| Crystal | Symmetry | Method | States at the Fermi level per eV per atom of its element (Ce 5d) | States at the Fermi level per eV per atom of its element (Ce 4f) | States at the Fermi level per eV per atom of its element (Sn 5s) | States at the Fermi level per eV per atom of its element (Sn 5p) | States at the Fermi level per eV per atom of its element (Se 4p) |
|---|---|---|---|---|---|---|---|
| monoclinic Na2CeSnSe4 | P2/m | r2SCAN+rVV10 | 0.27 | 4.68 | 0.82 | 0.024 | 0.39 |